DFT results

(0001)-oriented α-Al2O3 with its surface hydroxylated to 15.3 bridging OH per nm², C atom (in a molecule with no bond to the surface; bonded to N and 3 C; one of 2 alike) of intact adsorbed W(NtBu)2(NMe2)2, θ = 0.73 nm⁻² by r2SCAN on r2SCAN+rVV10 geometries → Bader charge on C in the ground state 0.48 e, atoms-in-molecules (AIM) charge on C with the core vacancy present and its charge counted -0.66 e, Bader electrons gained by the adsorbate upon core-hole creation (overestimates the charge transfer) 0.06
hydroxylated monoclinic HfO2(-111) surface (2.3 terminal OH/nm², 2.3 bridging OH/nm²), C atom (in C6H15O3Ti; bonded to 3 H and C; one of 4 alike) of the adsorbed product of the step O-Ti(OiPr)3* + H2O → O-Ti(OH)(OiPr)2* + iPrOH (earlier: Ti(OiPr)4 binds at O-H and loses OiPr as iPrOH), θ = 0.76 nm⁻² by r2SCAN on r2SCAN+rVV10 geometries (remark: the product may have lower forms) → Bader charge on C in the ground state 0.06 e, atoms-in-molecules (AIM) charge on C with the core vacancy present and its charge counted -1.11 e, Bader electrons gained by the adsorbate upon core-hole creation (overestimates the charge transfer) 0.13, range (max − min) of C 1s shifts over like atoms in the initial-state approximation 0.39 eV
bare Cu(111), C atom (in C4H10AlO; bonded to 3 H and Al) of the adsorbed product of the step AlMe2(OiPr) → AlMe(OiPr)* + Me*, coverage 1.14 per nm² by r2SCAN on r2SCAN+rVV10 geometries (remark: the product may have lower forms; the hole is probably overscreened in this small cell) → atoms-in-molecules (AIM) charge on C with the core vacancy present and its charge counted -1.36 e, Bader electrons gained by the adsorbate upon core-hole creation (overestimates the charge transfer) 0.70
bare Pd(111) surface, C atom (bonded to H, 2 C and Hf; one of 5 alike) of intact adsorbed HfCp(NMe2)3, θ = 0.95 nm⁻² by r2SCAN on r2SCAN+rVV10 geometries (remark: the hole is probably overscreened in this small cell; a charge-transfer final state, so the main line may lie higher) → atoms-in-molecules (AIM) charge on C with the core vacancy present and its charge counted -1.29 e, Bader electrons gained by the adsorbate upon core-hole creation (overestimates the charge transfer) 0.79
clean TiN(100), C atom (in C4H10AlO; bonded to 3 H and Al) of the adsorbed product of the step AlMe2(OiPr) → AlMe(OiPr)* + Me*, θ = 0.86 nm⁻² by r2SCAN on r2SCAN+rVV10 geometries (remark: the program warned about the relaxation's electronic state; the product may have lower forms) → Bader charge on C in the ground state -0.71 e
p(2×2)-O/Pt(111) (0.25 ML, fcc hollow), C atom (in C9H15Pt; bonded to 3 H and Pt; 5.1 Å above the adsorbate-free surface's top heavy atom) of the adsorbed product of the step Pt(MeCp)Me3 → C9H15Pt* + H* (Pt(MeCp)Me3 dissociates at a C-H bond of the ring's methyl), θ = 0.94 nm⁻² by r2SCAN on r2SCAN+rVV10 geometries (remark: the program warned about the relaxation's electronic state; the product may have lower forms; a charge-transfer final state, so the main line may lie higher) → atoms-in-molecules (AIM) charge on C with the core vacancy present and its charge counted -1.04 e, Bader electrons gained by the adsorbate upon core-hole creation (overestimates the charge transfer) 0.83
silylated SiO2 (α-cristobalite, (101) face) with 2.4 –OSi(CH₃)₃ and 2.4 residual OH per nm², C atom (in a molecule with no bond to the surface; bonded to H and 2 C; one of 5 alike) of intact adsorbed SiPh(OMe)3, θ = 0.61 nm⁻² by r2SCAN on r2SCAN+rVV10 geometries (remark: one of several forms of this termination) → Bader charge on C in the ground state 0.05 e, atoms-in-molecules (AIM) charge on C with the core vacancy present and its charge counted -1.22 e, Bader electrons gained by the adsorbate upon core-hole creation (overestimates the charge transfer) 0.04, range (max − min) of C 1s shifts over like atoms in the initial-state approximation 0.14 eV
4H-SiC (space group P63mc, #186), As–Be complex (AsSi–BeSi), 4H polytype, charge -1, on the Si site with 4 C at 1.89 to 1.90 Å, atom: C with 2 Si at 1.86 Å, 1 As at 1.88 Å and 1 Be at 1.91 Å, 1.9 Å from the defect by r2SCAN → ground-state Bader charge of C -2.19 e, C Bader charge variation ΔQ with respect to the perfect lattice 0.54 e